Q: What does r2SCAN give for the chlorine-on-oxygen substitutional defect in InGaZnO4 (amorphous, low density, 5.53 g/cm³) (site-averaged, EF at the CBM, relative to ½Cl2 and ½O2) (remark: a learned potential made the glass; not checked against measurements)?
A: The energy required to form the defect in charge state +1 is 1.23 eV.

Q: What does rev-vdW-DF2 give for CH2OH adsorbed on Rh(111) (remark: this method missed its lab check)?
A: The formation energy taking CH4(g), H2O(g) and H2(g) as reference states is 0.90 eV.

Q: What does RPBE//rev-vdW-DF2 give for IrF on N/Ir(211) at an N precoverage of 3.7 atoms/nm² (surface cell area 1.09 nm²) (remark: the same calculation in rev-vdW-DF2 missed its lab check on clean surfaces)?
A: The formation energy (reference species: Ir(s), HF(g), H2(g)) is 0.16 eV and the change in adsorbate binding energy from the clean surface (positive = weakened, negative = strengthened) is 0.32 eV.

Q: What does optB88-vdW//rev-vdW-DF2 give for AlO_ads on ruthenium (0001) (remark: the same calculation in rev-vdW-DF2 missed its lab check)?
A: The formation energy (reference species: Al(s), H2O(g), H2(g)) is -1.43 eV.

Task: estimate the RPBE//rev-vdW-DF2 result for SiHOCH3(ads) on TaSi2(10-12) with Si termination (remark: the same calculation in rev-vdW-DF2 missed its lab check; the surface itself rearranges).
Answer: ΔEf [CH4(g)/H2O(g)/SiH4(g)/H2(g) reference] 0.39 eV

Q: What does optB88-vdW//rev-vdW-DF2 give for adsorbed Cu(CH3N(CH3)CH2C(CH3)O) on Cu(111) (remark: the same calculation in rev-vdW-DF2 missed its lab check)?
A: The energy of formation from Cu(s), CH4(g), H2O(g), NH3(g) and H2(g) is 4.49 eV.

Q: What does r²SCAN+rVV10//rev-vdW-DF2 give for SiBrCl on tetragonal WSi2(112) with Si termination (remark: the same calculation in rev-vdW-DF2 missed its lab check)?
A: The ΔEf [HCl(g)/SiH4(g)/HBr(g)/H2(g) reference] is -2.58 eV.

Task: estimate the rev-vdW-DF2 result for star-C4 adsorbed on Al-terminated RuAl(100) (star-C4: three bare carbon atoms around a fourth) (remark: this method missed its lab check; some starts fell apart, so it may be short-lived).
Answer: formation energy referenced to gas-phase CH4 and H2 10.10 eV

Q: What does RPBE//rev-vdW-DF2 give for the adsorbed Ta(HBr)(NH2)Br3 species on the N-terminated (10-11) facet of ε-phase TaN (remark: the same calculation in rev-vdW-DF2 missed its lab check)?
A: The E_form using solid Ta and HBr, NH3 and H2 gases as references is -5.03 eV.

Q: What does RPBE//rev-vdW-DF2 give for adsorbed SiICH2CHCH2 on Co/Si-terminated CoSi(100) (remark: the same calculation in rev-vdW-DF2 missed its lab check)?
A: The ΔEf [CH4(g)/SiH4(g)/HI(g)/H2(g) reference] is 1.44 eV.

Q: What does optB88-vdW//rev-vdW-DF2 give for AlH(iPr-amd) adsorbed on Co(0001) (iPr-amd: N,N'-diisopropylacetamidinate) (remark: the same calculation in rev-vdW-DF2 missed its lab check; some starts fell apart, so it may be short-lived)?
A: The E_form using solid Al and CH4, NH3 and H2 gases as references is 4.46 eV.

Task: estimate the RPBE//rev-vdW-DF2 result for Mo(cyclo[C(CH2CH2)CHCHCHCH])(ads) on molybdenum (110) (remark: the same calculation in rev-vdW-DF2 missed its lab check).
Answer: formation energy (reference species: Mo(s), CH4(g), H2(g)) 8.68 eV

Task: estimate the HISS result for interstitial C near the interfaces of SiO2 on 4H-SiC(0001) and (000-1) (0.6 Å into the amorphous SiO2 from interface 2, the C face, (000-1), of 4H-SiC against SiO2, bonded to 1 C + 2 O at charge +2, bonded to 1 C + 1 H + 1 O + 1 Si at charge -2, Fermi level at the VBM of 4H-SiC, against graphite) (remark: one site in one model; not checked against measurements).
Answer: formation energy of the +2 charge state 0.54 eV

Task: estimate the DD-PBE0 result for the N dopant at the O site of amorphous In-Zn-O with cation ratio In:Zn = 2:1 (O site, pre-defect bonds 1.94/2.03 Å to Zn and 2.19/2.20 Å to In, EF = EC, vs. ½N2 and ½O2) (remark: a learned potential made the glass; not checked against measurements, and a related check on crystals missed; a single hole may be bound too weakly; one site in one model).
Answer: energy required to form the defect in charge state 0 4.81 eV

Q: What does r2SCAN give for interstitial H near the interface of HfO2/SiO2 on Si0.75Ge0.25(001) strained to Si (1.6 Å into the amorphous SiO2 from interface 4, the lower (001) face of Si0.75Ge0.25 against SiO2, bonded to 1 O at charge +1, bonded to 1 Si at charge -1, Fermi level at the VBM of Si0.75Ge0.25, against H2 molecules) (remark: one site in one model; probably a metastable form; the H stays a proton, with its electrons on the stack's own atoms; not checked against measurements)?
A: The formation energy of the 0 charge state is 1.73 eV.

Q: What does r2SCAN give for an O vacancy near the interface of amorphous ZrO2 on amorphous Al2O3 (4.1 Å into the amorphous ZrO2 from interface 2, at a site bonded to 3 Zr, Fermi level at the VBM of amorphous ZrO2, against O2 molecules) (remark: one site in one model; not converged with the cell's size; not checked against measurements)?
A: The formation energy of the +1 charge state is 2.16 eV and the formation energy of the 0 charge state is 5.70 eV.